Calculated properties

1. glassy As₂₄Se₆₈Te₈: r2SCAN+rVV10 (remark: a learned potential made the glass) average As Born effective charge Z* 1.79 e, average Se Born effective charge Z* -0.77 e, average Te Born effective charge Z* 1.00 e
2. glassy Ti₃₃.₃₃O₆₆.₆₇, interstitial Ag atom (Agᵢ): HSE06 hybrid DFT (remark: this method failed its lab check; a learned potential made the glass; the carrier often lies away from the defect) CTL standard deviation across sites, (+1/0), relative to E_VBM 0.11 eV, CTL standard deviation across sites, (0/-1), relative to E_VBM 0.19 eV, CTL standard deviation across sites, (+1/-1), relative to E_VBM 0.05 eV
3. non-crystalline Cu₅₉B₂₁Pd₁₃Zr₇: r2SCAN meta-GGA (remark: a learned potential made the glass; this method failed its lab check) total thermal conductivity κ_tot at 600 K 10.3 W m⁻¹ K⁻¹
4. glassy 51.5In₂O₃-48.5ZnO (mol%): r2SCAN+rVV10 (remark: a learned potential made the glass; this method failed its lab check; its conductivities tend to be low) κ at room temperature in the Allen-Feldman model 0.813 W m⁻¹ K⁻¹, thermal diffusivity (300 K) 0.317 mm²/s
5. glassy La₁₈.₁₈Si₁₈.₁₈O₆₃.₆₄, Si antisite on the O site (Si_O): HSE06 hybrid DFT (remark: this method failed its lab check; a learned potential made the glass) CTL standard deviation across sites, (+2/+1), relative to E_VBM 0.69 eV, CTL standard deviation across sites, (+1/0), relative to E_VBM 0.26 eV, CTL standard deviation across sites, (0/-1), relative to E_VBM 0.24 eV, CTL standard deviation across sites, (-1/-2), relative to E_VBM 0.22 eV, CTL standard deviation across sites, (+2/0), relative to E_VBM 0.40 eV, CTL standard deviation across sites, (0/-2), relative to E_VBM 0.15 eV
6. glassy 44HfO₂-35SiO₂-21TiO₂ (mol%): r2SCAN+rVV10 (remark: a learned potential made the glass) mass per unit volume 5.665 g/cc, elastic modulus (E) 102.762 GPa, average cation coordination 5.312, average bond length d_avg 1.938 angstrom, formation energy per atom -3.333 eV per atom
7. amorphous Ta48W26Ge17Ti9 oxide: r2SCAN+rVV10 (remark: a learned potential made the glass; the cells have voids) phonon heat capacity Cv(100 K) in the harmonic approximation 0.146 J/g·K, phonon heat capacity Cv(150 K) in the harmonic approximation 0.211 J/g·K, phonon heat capacity Cv(200 K) in the harmonic approximation 0.262 J/g·K, phonon heat capacity Cv(250 K) in the harmonic approximation 0.301 J/g·K, phonon heat capacity Cv(300 K) in the harmonic approximation 0.331 J/g·K, phonon heat capacity Cv(400 K) in the harmonic approximation 0.371 J/g·K
8. amorphous Zr65N35: r2SCAN meta-GGA (remark: a learned potential made the glass; some cells are partly ordered) phonon heat capacity Cv(500 K) in the harmonic approximation 0.365 J/g·K, phonon heat capacity Cv(600 K) in the harmonic approximation 0.372 J/g·K